DFT results

1. Ag3BiSe4 (space group I-42m), Mg substituting for Ag (site 1 of 2), 1 in 12: r2SCAN+SOC density of states within about 0.4 eV of the Fermi level 0.512 states/eV per atom